DFT results

1. ligand-exchange intermediate for MoOCl3(g) + AlH3(g) → MoH(O)Cl2(g) + AlH2Cl(g), doublet, with both the old and the new bonds: PW6B95-D3(BJ)//ωB97X-D3(BJ) (remark: not checked against measurements) H(298 K) − ΣH(free reactants, 298 K) -151.0 kJ/mol
2. pre-reaction complex of the gas-phase protolysis Al(CH3)2Cl + CH3OH → Al(CH3O)(CH3)2 + HCl, in the singlet electronic state: PW6B95-D3(BJ)//ωB97X-D3(BJ) (remark: not checked against measurements) H(298 K) − ΣH(free reactants, 298 K) -92.0 kJ/mol
3. reaction intermediate of Co(CO)3 + H2 → CoH2(CO)3 (oxidative addition, gas phase), doublet, with both the old and the new bonds: PW6B95-D3(BJ)//ωB97X-D3(BJ) (remark: not checked against measurements) H(298 K) − ΣH(free reactants, 298 K) -23.3 kJ/mol
4. product complex for CH3CH2OH + Si(O)(OSiH3)3 → CH3CHOH + Si(OH)(OSiH3)3 in the gas phase, doublet; second reactant: a molecular model of a non-bridging oxygen, which is an Si-O radical; surface modeled: silica: PW6B95-D3(BJ)//ωB97X-D3(BJ) (remark: not checked against measurements) H(298 K) − ΣH(free reactants, 298 K) -146.8 kJ/mol
5. product complex of the gas-phase silylation ScCp3 + SiH4 → Sc(SiH3)Cp2 + CpH, in the singlet electronic state: r2SCAN-D4//ωB97X-D3(BJ) (remark: not checked against measurements) H(298 K) − ΣH(free reactants, 298 K) 52.1 kJ/mol
6. the reactant complex of the gas-phase reaction HfCpCl3 + HOSiH2OSiH2OH → Hf(OSiH2OSiH2OH)Cl3 + CpH, singlet; path: direct proton transfer from the second OH; second reactant: a molecular model of a pair of neighbouring silanols; surface modeled: silica: r2SCAN-D4//ωB97X-D3(BJ) (remark: not checked against measurements) H(298 K) − ΣH(free reactants, 298 K) -81.7 kJ/mol
7. the reactant complex of the gas-phase reaction HF + cyclo[OSiH2OSiH2] → HOSiH2OSiH2F, singlet; second reactant: a molecular model of a siloxane ring of two Si; surface modeled: silica: ωB97M-V//ωB97X-D3(BJ) (remark: not checked against measurements) H(298 K) − ΣH(free reactants, 298 K) -29.5 kJ/mol
8. ligand-exchange intermediate for CuI(g) + AlCl3(g) → CuCl(g) + AlCl2I(g), total spin 0, having both the existing and the new bonds: PBE0-D3(BJ)//ωB97X-D3(BJ) (remark: not checked against measurements) H(298 K) − ΣH(free reactants, 298 K) -154.5 kJ/mol
9. reactant adduct of the vapor-phase abstraction step RuF5 + H → RuF4 + HF, quintet: ωB97M-V//ωB97X-D3(BJ) (ωB97X-V for some structures) (remark: not checked against measurements) H(298 K) − ΣH(free reactants, 298 K) -27.0 kJ/mol
10. ligand-exchange intermediate for IrF6(g) + Zn(C2H5)2(g) → Ir(C2H5)F5(g) + Zn(C2H5)F(g), quartet, whose only reacting bonds are the old Ir-F and the new Zn-F: r2SCAN-D4//ωB97X-D3(BJ) (remark: not checked against measurements; strong spin-orbit coupling is left out) H(298 K) − ΣH(free reactants, 298 K) -140.5 kJ/mol
11. pre-reactive complex for the oxidative addition reaction Ni(PF3)3 + NH3 → NiH(NH2)(PF3)3 in the gas phase, in the singlet electronic state: PW6B95-D3(BJ)//ωB97X-D3(BJ) (remark: not checked against measurements) H(298 K) − ΣH(free reactants, 298 K) -87.7 kJ/mol
12. gas-phase ZrF4···Zn(C2H5)2 adduct formed prior to ligand exchange to Zr(C2H5)F3 and Zn(C2H5)F, in the singlet electronic state: r2SCAN-D4//ωB97X-D3(BJ) (remark: not checked against measurements) H(298 K) − ΣH(free reactants, 298 K) -23.6 kJ/mol